Calculated properties

crystal  case  method  remark  diffusion barrier for 10 Å of travel starting at the global-minimum site [eV]
additional cobalt atom in the amorphous MgSiO3 matrix  charge: +1, configurational average over supercells  DFT (r2SCAN)  not checked against measurements; a learned potential made the glass  1.80
additional ruthenium atom in the amorphous GeO2 matrix  charge: +1, configurational average over supercells  DFT (r2SCAN)  not checked against measurements; a learned potential made the glass; an electronic state is unsure  1.97
an extra Rh atom in amorphous La2Si2O7  charge +1, mean over cells  PBEsol on r2SCAN geometries  not checked against measurements; a learned potential made the glass  2.31
an extra Rh atom in densified amorphous SiO2  charge +1, mean over cells  r2SCAN+rVV10 on r2SCAN geometries  not checked against measurements; the glass is a bond-switching model  1.05
borosilicate glass (4 B : 15 Si) with a single Ag interstitial  charge: +1, configurational average over supercells  r2SCAN+rVV10 on r2SCAN geometries  not checked against measurements; the glass is a bond-switching model  0.44
an extra Nb atom in hydrogenated amorphous silicon carbonitride (SiCN:H) with 39% H  charge 0, mean over cells  HSE06 on r2SCAN geometries  not checked against measurements; the glass is a bond-switching model; a saddle is unconfirmed; a lower path may be missing; charge or spin leaves the guest in some cells; an electronic state is unsure  4.21
Sn_i in a-SiCN:H ([H] = 21 at.%)  charge: 0, configurational average over supercells  HSE06 on r2SCAN geometries  not checked against measurements; the glass is a bond-switching model; the guest binds to a flaw of the glass in some cells; a lower path may be missing; the glass settles at the lowest site, which raises the barrier  3.40